Computed values

Task: estimate the r²SCAN+rVV10 result for a top Sn atom (originally bonded to 6 F) carrying 4 CH3COO (the surface has 4 F fewer) on SnF4(001) slab (1.65 nm² slab cell).
Answer: Sn Bader charge 2.63 e, Σq_Bader over the ligands -2.27 e, distance the Sn atom is displaced outwards 2.68 Å, minimum bond length of the Sn atom to the surface 2.16 Å and number of remaining Sn–surface bonds 1

Q: What does r²SCAN+rVV10 give for a neutral Sn atom on C's site in H-terminated diamond(110) (in-plane supercell area 1.07 nm²)?
A: The q_Bader(Sn), fifth atomic layer is 1.77 e.

Q: What does r²SCAN+rVV10 give for a top Sn atom (originally bonded to 5 O and 1 F) carrying 3 tfac (the surface has 3 F fewer; tfac = trifluoroacetylacetonate) on fluorinated (110) face of rutile-phase SnO2 carrying 9.3 fluorine atoms per square nanometer (1.29 nm² slab cell) (remark: a state may be metastable; crowded by its periodic images; sensitive to the slab's thickness)?
A: The Sn Bader charge is 2.65 e, the Σq_Bader over the ligands is -1.84 e, the distance the Sn atom is displaced outwards is 2.41 Å, the minimum bond length of the Sn atom to the surface is 2.04 Å and the number of remaining Sn–surface bonds is 1.